Calculated properties

| formula | system | method | remark | result |
|---|---|---|---|---|
| regular Si-O bond near the interface of HfO2/SiO2 on Si0.75Ge0.25(001) strained to Si | 0.5 Å into the amorphous SiO2 from interface 1, the upper (001) face of Si0.75Ge0.25 against SiO2, total charge 0, reaction: Si-O + HF → Si-F + H-O | r²SCAN+rVV10 | one path at one site in one model; not checked against measurements | activation barrier in the forward direction 0.96 eV; activation energy of the reverse reaction 0.79 eV; ΔE = E$_{final}$ − E$_{initial}$ 0.17 eV |
| the reaction Mo((CH3)3CN)(N(CH3)2)* → Mo((CH3)3CN)* + N(CH3)2* on Si-terminated Mo5Si3(110) | - | r²SCAN+rVV10//rev-vdW-DF2 | this method puts whole depositions too far uphill; a ligand is bound by another atom than usual | reaction energy with each species adsorbed separately -0.03 eV |
| polar Pca2₁ orthorhombic ZrO$_2$ | (101) film at -3% biaxial strain, single domain, axis 1 the long one and 3 along the polarization as counted from fluorite | DFT (PBEsol) | not checked against measurements | e33 -2.18 C/m2; e31 -1.43 C/m2; e32 -2.60 C/m2; e15 -0.24 C/m2; e24 0.74 C/m2 |
| Si$_{0.5}$Ge$_{0.5}$(100)-(2×1):H with one H per dimer atom | Cl atom (bonded to Si of the surface) of reacted ClF3 (split into Cl (on Si) and 3 × F (on Si)), coverage 0.82 per nm² | HSE06 ΔSCF on r²SCAN+rVV10 geometries | not checked against measurements; one random arrangement of the alloy; other products may be lower | Cl 2p3/2 BE shift from Cl with 3 bonded F neighbors in ClF$_3$ vapor -9.42 eV |
| gaseous AlMe2(CF3) | name: dimethyl(trifluoromethyl)aluminium | ωB97X-D3(BJ) | - | ZPE correction 2.304 eV |
| Li–Ga pair (neutral atoms, isolated) | lowest electronic state found, relative to the separate atoms | scalar-relativistic PBE0 | not checked against measurements | interaction energy ΔE$_{int}$ at 0.7 Å 75.86 eV; interaction energy ΔE$_{int}$ at 0.8 Å 46.73 eV; interaction energy ΔE$_{int}$ at 0.9 Å 29.96 eV; interaction energy ΔE$_{int}$ at 1 Å 19.97 eV; interaction energy ΔE$_{int}$ at 1.1 Å 13.72 eV; interaction energy ΔE$_{int}$ at 1.2 Å 9.592 eV |
| low quartz (silicon(IV) oxide) | Fe incorporated on the Si sublattice (Fe$_{Si}$), charge +1, spin 3/2, about C2 symmetry, nucleus: Fe with 4 O at 1.69 Å, part of the defect and with the most spin | r²SCAN on HSE06 geometries | - | spin density integrated over the atom's Voronoi cell 2.390 electrons |
| B-ditantalum pentoxide | Ag incorporated on the Ta sublattice (Ag$_{Ta}$) | DD-RSH-CAM | - | luminescence band width at room temperature for capture of an electron by the defect with charge -2 0.73 eV |
| amorphous In-Ga-Zn oxide (In:Ga:Zn = 2:1:1) | In atom (bonded to 5 O; 2.80 Å from the defect) at an O vacancy holding one H (charge -1; as H on metal; the missing O was bonded to 2 In and 1 Ga; nearest metals Ga at 1.5 Å, In at 1.7 Å, In at 2.3 Å, Ga at 3.8 Å and In at 3.9 Å) | LAK on r²SCAN geometries | such values missed their lab check, which had only other elements; a learned potential made the glass; metals trap two of the electrons, and in HSE06 such forms are almost never as stable as charge +1 | ¹¹⁵In nuclear quadrupole coupling constant (C_Q) -345 MHz |
| Ti(C$_2$H$_5$)Cl$_3$_ads → Ti(C$_2$H$_4$)Cl$_3$_ads + H_ads on aluminum-terminated Al$_3$Ti(110) | - | optB88-vdW//rev-vdW-DF2 | the same calculation in rev-vdW-DF2 missed its lab check; the program warned about an electronic state; further bonds break past the saddle | forward barrier E$_a$,fwd, referenced to the adsorbed reactant 0.91 eV |
| amorphous HfO2 with 6.7 OH per nm² | reaction HfCl4 → HfCl3* + Cl* at a full inhibitor layer of butylamine (bound by BuNH2 + OH* → C4H10N* + H2O; 4.2 per nm²), 1.19 nm² cell | r²SCAN+rVV10 | not checked against measurements; one patch of a glass that a learned potential made; other bonds change too | ΔE, separated reactants → adsorbed products -2.16 eV |
| interstitial Ru solute atom in hydrogen-containing amorphous silicon nitride (SiN:H, 20% H) | mean over cells' lowest sites | HSE06 on r²SCAN geometries | not checked against measurements; the glass is a bond-switching model; charge or spin leaves the guest in some cells; an electronic state is unsure; the guest binds to a flaw of the glass in some cells; this method may prefer other sites; inside a band | (4+/3+) thermodynamic transition level above the valence band edge -0.28 eV |